At the r2SCAN meta-GGA level, MgNiIrZn (space group F-43m) shows a calculated band gap with spin-orbit coupling of 0.00 eV. According to r2SCAN meta-GGA, LaHfZrIr2 (space group I-4m2) has a resistivity times mean free path along worst axis of 20.8 ×10⁻¹⁶ Ω m². According to r2SCAN meta-GGA, Rb2CdPuO6 (space group Fm-3m) has a reflectance (450 nm) of 30 %, a reflectance (550 nm) of 20 %, a reflectance (633 nm) of 16 % and a reflectance (650 nm) of 15 %. At the r2SCAN+rVV10 level, Hf2TaTe6 (space group C2/m) shows an interband ε2 (0.5 eV) of 11, an interband ε2 (0.75 eV) of 9.2, an interband ε2 (1 eV) of 16, an interband ε2 (1.25 eV) of 17, an interband ε2 (1.5 eV) of 12 and an interband ε2 (2 eV) of 4.4.